Calculated properties

r2SCAN predicts that Mg5Ge3 (I4/mcm) has a R(450 nm) of 64 %, a R(550 nm) of 56 %, a R(633 nm) of 58 % and a R(650 nm) of 57 %. r2SCAN predicts that monoclinic Ba8Pt2RhZn (P2/m, No. 10) has an average Bader volume of Ba of 42.2 Å3, an average Bader volume of Rh of 47.5 Å3, an average Bader volume of Pt of 49.1 Å3 and an average Bader volume of Zn of 57.9 Å3. r²SCAN+rVV10 predicts that triclinic Au2I8U (P-1, No. 2) has an abs(m_spin) on U (SOC) of 1.36 μ_B. r2SCAN gives orthorhombic Ir2MgTa (Pmmm, No. 47) a ρλ product along the least favorable axis of 59.0 ×10⁻¹⁶ Ω m².